| Compound | Symmetry | Theory | Theoretical band gap [eV] |
|---|---|---|---|
| Mg5Sc2O8 | I4/mmm | HSE06 | 4.86 |
| Bi2Ge3Se6 | #8 | HSE06 | 0.63 |